Calculated properties

We ran r2SCAN+rVV10//rev-vdW-DF2 on the reaction MoO2Cl2* → MoOCl2* + O* on Mo(110) precovered with 10.7 Si per nm² (1.12 nm² cell) (remark: the same calculation in rev-vdW-DF2 missed its lab check on clean surfaces' barriers; an adsorbed state may be short-lived; the barrier may be too high, as the path starts above the reactants' lowest state; the saddle has no imaginary mode on a rigid slab; the surface itself rearranges) and found that its intrinsic activation energy of the surface step, from the adsorbed reactant is 0.89 eV.
When the reaction RuH(PF2)(PF3)* → Ru(PF2)(PF3)* + H* on Ru(0001) is calculated with r2SCAN+rVV10//rev-vdW-DF2 (remark: the same calculation in rev-vdW-DF2 missed its lab check), the intrinsic activation energy of the surface step, from the adsorbed reactant is 0.22 eV.
When the step with initial state cyclo[CCHCHCHCH]* and final state CHCHCHCHC* on Rh (111) is calculated with optB88-vdW//rev-vdW-DF2 (remark: the same calculation in rev-vdW-DF2 missed its lab check), the intrinsic activation energy of the surface step, from the adsorbed reactant is 0.90 eV.
When dissociation of adsorbed NH3 into NH2* and H* on Si-terminated t-MoSi2(112) (tetragonal) is calculated with r2SCAN+rVV10//rev-vdW-DF2 (remark: the same calculation in rev-vdW-DF2 missed its lab check), the intrinsic activation energy of the surface step, from the adsorbed reactant is 0.93 eV and the saddle-point energy with respect to the gaseous reactant is -0.16 eV.